Simulation summary

According to r²SCAN, the (10-1) surface of Hf2Ta4Rh5Ir2Sb7 (P1) (remark: may be polar) has a surface energy of 1.77 J/m2.

At the r²SCAN level, N8Ti7(10-11) surface (R3m, No. 160) shows a surface energy of 1.33 J/m2.

At the r²SCAN level, the (001) surface of Ga3Zr8Si5Te8 (P-4m2) shows a surface energy of 0.07 J/m2.

At the r²SCAN level, the (001) surface of MnCr2O6 (P42/mnm) shows a surface energy of 1.31 J/m2.

According to r²SCAN, B2 nickel beryllide(110) surface (treated as non-magnetic) has a surface energy of 2.52 J/m2.

At the r2SCAN+rVV10 level, the (11-23) surface of stannum indium sulfide (In4SnS8) (R3m, No. 160) shows a surface energy of 0.44 J/m2.

At the r²SCAN level, AsFePSi(011) surface (Pnma, No. 62) (treated as non-magnetic) shows a surface energy of 1.26 J/m2.

At the r2SCAN+U+rVV10 level, (VO)2(SO4)2·H2O(001) surface (P-1, No. 2) (remark: may be polar) shows a surface energy of 0.66 J/m2.